First-principles data

C dangling bond (backed by three Si, a C adatom over a second-layer C) with added F near the interface of SiO2 on the polar faces of 4H-SiC (model 2), depth 0.4 Å from interface 1 into amorphous SiO₂, 4H-SiC Si face (0001)
functional: r²SCAN
remark: one site in one model; shallow levels aren't counted; a lower structure may be missing
most stable charge state from the VBM to the CBM of 4H-SiC: 0.00 e